Calculations on the reaction Al* + 3 F* + 2 HCOOH(g) → AlF(HCOO)2(g) + 2 HF(g) at the added Al atom (originally bonded to 5 F) on α-AlF3(01-12) with one added AlF3 unit (1.92 nm² cell) with HSE06-D3(BJ)//r2SCAN+rVV10 (remark: r2SCAN+rVV10 missed its lab check on which materials etch) yield an overall reaction energy per atom removed of 2.97 eV. With optB88-vdW//rev-vdW-DF2, we obtain for BHCl2 on Cu(111) (remark: the same calculation in rev-vdW-DF2 missed its lab check on binding energies) a harmonic free energy of adsorption at 10 Pa (200 °C) of 0.60 eV, a harmonic free energy of adsorption at 10 Pa (300 °C) of 0.85 eV and a harmonic free energy of adsorption at 10 Pa (400 °C) of 1.09 eV. With CCSD(T)//PBE0-D3(BJ), we obtain for the gas-phase reaction Ru(EtCp)2 + H2 → Ru(EtCp)H + EtCpH (remark: not checked against measurements) a reaction enthalpy at 298 K of 374.3 kJ/mol. Calculations on a Zn atom (neighbours O at 1.89, 1.96 and 2.03 Å; nearest metal Zn at 2.86 Å; 1.92 Å from the defect) at an O vacancy (charge +1; the missing O was bonded to 1 Ga and 3 Zn; nearest metals Zn at 1.6 Å, Zn at 1.9 Å, Zn at 2.2 Å, Ga at 3.2 Å and Zn at 3.2 Å) in amorphous gallium-zinc oxide (1:2 Ga:Zn) with DFT-r2SCAN (remark: a learned potential made the glass; this form is never the stable one in HSE06) yield a net s spin on the atom (in its PAW sphere) of 0.033 electrons, a net p spin on the atom (in its PAW sphere) of 0.039 electrons and a net d spin on the atom (in its PAW sphere) of 0.013 electrons. With r2SCAN+rVV10, we obtain for a free-standing (101) slab of polar orthorhombic (Pca21) Hf0.5Zr0.5O2 with 8 cation layers (P ∥ c, alternating Hf/Zr planes, 3 H2O(ads) per face and 1 H⁺ moved (P+ face → P− face) per 37 Å²) (remark: not checked against measurements) a surface stress along the cell's 5.04 Å edge (positive if tensile) of 0.35 N/m, a surface stress perpendicular to the cell's 5.04 Å edge (positive if tensile) of 1.33 N/m and a magnitude of the shear surface stress along the cell's 5.04 Å edge of 0.90 N/m. Calculations on a defect pair of N on the O site and an interstitial H atom in monoclinic hafnium oxide (P2_1/c) (ground-state configuration in each charge state) with DFT-HSE06 (remark: not checked against measurements) yield a transition level above the valence band top at a hydrostatic volume change of -1.5% (+2/0) of 1.577 eV, a transition level above the valence band top at a hydrostatic volume change of +1.5% (+2/0) of 1.612 eV, a transition level above the valence band top at -2% biaxial strain in the (001) plane (+2/0) of 1.701 eV, a transition level above the valence band top at +2% biaxial strain in the (001) plane (+2/0) of 1.560 eV, a transition level above the valence band top at -1% strain under uniaxial stress along [100] (+2/0) of 1.610 eV and a transition level above the valence band top at +1% strain under uniaxial stress along [100] (+2/0) of 1.574 eV. With PBE0-D3(BJ)//ωB97X-D3(BJ), we obtain for the loss of NH2 from WCl2(NH2) to give WCl2 in the gas phase (remark: not checked against measurements; a ground state's spin is unsure) a bond dissociation energy at 0 K of 4.23 eV. With harmonic transition-state theory on rev-vdW-DF2, we obtain for the reaction Ni(tmeda)Cl2* → Ni(CH3N(CH2)CH2CH2N(CH3)CH3)Cl2* + H* on Ni/Si-terminated NiSi(111) (tmeda: tetramethylethylenediamine) (remark: this method missed its lab check on barriers; it probably has a faster way to split) a log10 of the forward rate constant in s⁻¹ (200 °C) of -3.7, a log10 of the forward rate constant in s⁻¹ (300 °C) of -1.0, a log10 of the forward rate constant in s⁻¹ (400 °C) of 1.0, a log10 of the backward rate constant in s⁻¹ (300 °C, per site at unit coverages) of -15.8 and a log10 of the reaction probability per collision from the gas (300 °C) of 0.0. Calculations on cleavage of hydrogen from surface-bound SiH2F, with SiHF and H both staying adsorbed, on TaSi2(10-12) terminated by silicon with rev-vdW-DF2 (remark: not checked against measurements; the surface itself rearranges) yield a reaction energy (each species adsorbed separately) of -0.35 eV. With r2SCAN+rVV10, we obtain for a parallel bilayer of CdI2-type ZnCl2 on H-MoTe2 in AbA BcA stacking (stacking written from the bottom layer up, anion sites capitalized, lattice mismatch fully accommodated by strain) (remark: not checked against measurements; rough, as the fitted sliding curve is poor) an interlayer shear mode of rigid layers of 15.3 cm-1. With RPBE//r2SCAN+rVV10, we obtain for the reaction Hf* + CO(g) → Hf(CO)* at a top Hf atom (originally bonded to 6 F) on a-HfF4 (1.39 nm² surface cell) (remark: not checked against measurements; one site of one small amorphous model) a reaction energy of the ligand's uptake of 0.01 eV. With DFT-r2SCAN, we obtain for an In atom (bonded to 6 O; 3.08 Å from the defect) at interstitial H (charge +1; as a hydroxyl; nearest metals Ga at 2.4 Å, In at 2.7 Å, Ga at 3.0 Å, Ga at 3.0 Å and In at 3.1 Å) in amorphous indium-gallium oxide (1:1 In:Ga) (remark: not checked against measurements; a learned potential made the glass; without the cell's charged background, about 0.2 eV higher per unit of positive charge; with the core hole its sign may differ) an initial-state In 1s binding-energy shift (relative to its element's mean in the defect-free film) of -0.36 eV and an initial-state In 1s binding-energy shift (relative to the same atom without the defect) of -0.05 eV. Calculations on the gas-phase reaction Ti(C5Me5)(OiPr)3 → Ti(C5Me5)H(OiPr)2 + Me2CO with transition-state theory on ωB97M-V//PBE0-D3(BJ) (remark: not checked against measurements) yield a log10 of the high-pressure rate constant in s⁻¹ (200 °C) of -10.6, a log10 of the high-pressure rate constant in s⁻¹ (300 °C) of -6.4 and a log10 of the high-pressure rate constant in s⁻¹ (400 °C) of -3.4. Calculations on a surface Al atom (bonded to 6 O; 3.5 Å below the adsorbate-free surface's top heavy atom) beside intact adsorbed CH2 on non-crystalline Al2O3 carrying 7.2 OH per nm² of surface (coverage = 0.90/nm2) with r2SCAN+rVV10 (remark: one small patch, and a learned potential made the glass; the surface is metastable, as it has a lower form; at best metastable, as a reacted form is lower; a bond of the surface opens) yield a shortest bond length Al-O of 1.77 Å and a longest bond length Al-O of 2.19 Å. With DFT-r2SCAN, we obtain for an In atom (bonded to 5 O and 1 H; to 5 O without the defect; 1.98 Å from the defect) at interstitial H (charge -1; as H on metal; nearest metals Zn at 1.7 Å, In at 2.0 Å, Zn at 2.1 Å, Ga at 2.7 Å and Ga at 3.4 Å) in non-crystalline InGaZnO4 formed by cooling at 270 kelvin per picosecond (remark: such values missed their lab check, which had only other elements; a learned potential made the glass; usually not the lowest form at this charge) a quadrupole coupling C_Q of ¹¹⁵In of -112 MHz and a field-gradient asymmetry η of 0.78. Calculations on the band of the rock of GeH3 bonded to Ge (2 modes per cell) at the reacting site before the step GeH3* → GeH* + H2(g) (at two bonded surface atoms (Ge-GeH3 and Ge-H)) on otherwise H-covered Si(110) (1.3 nm² cell) with DFT-PBEsol yield a harmonic wavenumber (intensity-weighted mean) of 441 cm-1. With HSE06 on r2SCAN geometries, we obtain for an In atom (bonded to 5 O; to 6 O without the defect; 2.45 Å from the defect) at an O vacancy holding two H (charge +2; as one H on metal and a hydroxyl; the missing O was bonded to 2 In and 2 Zn; nearest metals Zn at 1.8 Å, In at 2.1 Å, In at 2.4 Å, Zn at 3.0 Å and Ga at 3.4 Å) in amorphous InGaZnO_x (In/Ga/Zn molar ratio 1/1/2) (remark: such values missed their lab check, which had only other elements; a learned potential made the glass) a quadrupole coupling C_Q of ¹¹⁵In of -254 MHz. Calculations on the reaction Al(CH3)Cl* → Al(CH3)* + Cl* on Co(0001) with r2SCAN+rVV10//rev-vdW-DF2 (remark: this method puts whole depositions too far uphill) yield a reaction energy (each species adsorbed separately) of -0.42 eV. With B2GP-PLYP-D3(BJ)//ωB97X-D3(BJ), we obtain for the process InBr2(g) + e⁻ → InBr(g) + Br⁺(g) + 2e⁻ (remark: not checked against measurements) a thermochemical threshold energy at 0 K of 13.06 eV. Calculations on the reaction Cl* + H* → HCl(g) (recombinative desorption) at the two atoms of one dimer (Si-Cl and Si-H) on Si(001)-(2×1) with spectator H adatoms and a single C atom in the closest equivalent top-layer site without a direct bond to the reaction site (2.36 nm² surface cell) with HSE06-D3(BJ)//r2SCAN+rVV10 with a ωB97M-V cluster correction (remark: not checked against measurements) yield a reaction energy (to the separated products) of 3.10 eV, a reaction energy (to the adsorbed products, before desorption) of 2.85 eV and a desorption energy of the gaseous product of 0.25 eV. With CCSD(T)//ωB97X-D3(BJ), we obtain for the gas-phase dissociative electron attachment e⁻ + SiH(NH2) → Si(NH2) + H⁻ (remark: not checked against measurements) a thermochemical threshold energy at 0 K of 2.48 eV. Calculations on S substituting for Al at the coincidence interface of Al-terminated θ-CuAl2(001) with Ti(0001) (areal solute density 1/1.08 nm⁻², commensurate 3:15 surface cells, θ = 15°, ε(Ti) = 0.1%, -3.6%) with DFT-r2SCAN (remark: this method missed its lab check; an idealized interface, with no sites tried inside the Ti; the partner has distorted; a lower, rearranged form isn't counted; the host has moments that may be an artifact; the interface was relaxed in a higher electronic state; the conductor would break within itself first) yield a Rice-Wang change in the work of separation per solute atom (negative if embrittling) (solute on the Ti fracture surface) of -1.98 eV and a change in the work of separation per area (solute on the Ti fracture surface) of -0.29 J/m². With r2SCAN on HSE06 geometries, we obtain for As on the Si site in quartz (silica) (P3_221) (charge 0, spin 1/2, about C2 symmetry, nucleus: As with 4 O at 1.74 to 1.82 Å, part of the defect and with the most spin) (remark: this charge is never the stable one; the isotropic part lacks core polarization; in a test radical the isotropic part was over 25% off the all-electron value) an isotropic ⁷⁵As hyperfine coupling a of 3951 MHz and an axial ⁷⁵As hyperfine coupling b (A∥ = a + 2b) of 81.7 MHz. With r2SCAN+rVV10//rev-vdW-DF2, we obtain for the reaction CH3CO* → CH3C* + O* on Pt(111) (remark: the same calculation in rev-vdW-DF2 missed its lab check) an activation barrier from the adsorbed reactant of 2.06 eV. Calculations on the aqueous cleavage of the Si-Ge bond of SiH2(GeH3)-GeH3 (a cluster model of SiGe) by F⁻ (3 further explicit waters, etchant at 1 mol/L, associative path) with DLPNO-CCSD(T)/CBS//B3LYP-D4 plus ωB97M-V/SMD solvation (remark: this method missed its lab check) yield a Gibbs energy of the reactant complex relative to the separated reactants (25 °C) of 36.6 kJ/mol, a Gibbs energy of the first transition state relative to the separated reactants (Si-F forms, 25 °C) of 62.0 kJ/mol, a Gibbs energy of the first intermediate relative to the separated reactants (adduct, 25 °C) of 52.4 kJ/mol, a Gibbs energy of the second intermediate relative to the separated reactants (with the bond broken and a new group on the center, 25 °C) of 73.4 kJ/mol, a Gibbs energy of the third intermediate relative to the separated reactants (with the bond broken and a new group on the center, 25 °C) of 75.5 kJ/mol and a Gibbs energy of the fourth transition state relative to the separated reactants (H transfer, 25 °C) of 89.4 kJ/mol. With optB88-vdW//r2SCAN+rVV10, we obtain for the reaction N-H* + Hf(NMe2)4 → N-Hf(NMe2)3* + HNMe2 (Hf(NMe2)4 = tetrakis(dimethylamido)hafnium) at a full inhibitor layer of bis(dimethylamino)dimethylsilane (bound by SiMe2(NMe2)2 + H* → SiC4H12N* + C2H7N; 2.0 per nm²), less one molecule per cell, on β-Si3N4(0001) with surface group densities of 6.0 nm⁻² (OH) and 6.0 nm⁻² (NH) (1.50 nm² supercell) (remark: not checked against measurements; other bonds change too; the slab has a lower form) a reaction energy (from the separated reactants to the adsorbed products) of -0.07 eV and a reaction energy (from the separated reactants to the separated products) of -0.51 eV. Calculations on La substituting for Al in a stack of amorphous Al2O3 sandwiched between TaN(001) electrodes, with 4.8 nm⁻² of excess O (2.6 Å from the electrode's outer plane at interface 1, at a site bonded to 4 O, 8.0×10¹³ per cm²) with DFT-PBEsol (remark: one site in one model; includes a wider rearrangement of the stack; not checked against measurements) yield a formation energy at the electrode's Fermi level (against double hcp La and fcc Al) of -1.28 eV. With scalar-relativistic Hartree-Fock, we obtain for a neutral K atom interacting with a neutral Sb atom in vacuum (lowest electronic state found, head-on collision, vs. center-of-mass energy) (remark: not checked against measurements) a distance of closest approach (at 1000 eV) of 0.603 Å and a distance of closest approach (at 3000 eV) of 0.4078 Å. With harmonic transition-state theory on optB88-vdW//rev-vdW-DF2, we obtain for SiHF3(a) → SiF3(a) + H(a) on the Rh(111) facet (remark: the same calculation in rev-vdW-DF2 missed its lab check on barriers; it probably has a faster way to split; no saddle was found on the path) a log10 of the forward rate constant in s⁻¹ (200 °C) of 12.6, a log10 of the forward rate constant in s⁻¹ (300 °C) of 12.7, a log10 of the forward rate constant in s⁻¹ (400 °C) of 12.9, a log10 of the backward rate constant in s⁻¹ (300 °C, per site at unit coverages) of 2.5 and a log10 of the reaction probability per collision from the gas (300 °C) of -0.3. Calculations on Al(CH3)2Cl2* on Al/Ir-terminated IrAl(110) with rev-vdW-DF2 (remark: this method missed its lab check; some starts fell apart, so it may be short-lived) yield a formation energy (against Al(s), CH4(g), HCl(g) and H2(g)) of -2.24 eV. Calculations on gaseous ZrCpBr3 (name: tribromo(cyclopentadienyl)zirconium) with ωB97M-V//ωB97X-D3(BJ) yield a C 2p share of the orbital emptied by vertical ionization of 55 %, a Br 4p share of the orbital emptied by vertical ionization of 39 % and a root-mean-square radius of the orbital emptied by vertical ionization of 2.5 Å. With B3LYP-D4/C-PCM with no outer waters, we obtain for [Bi(C3H4N2)(H2O)7]³⁺(aq) (dodecahedral, singlet, ligand bound by 1 ring N, protonated at ring N; ligand, in any protonation state: pyrazole) a bond length from Bi to the ligand's ring N of 2.428 Å, a shortest bond length from Bi to water of 2.490 Å and a longest bond length from Bi to water of 2.623 Å.